r2SCAN gives CdPbSb2As4P8 (Pnma) a calculated electronic band gap of 0.7 eV.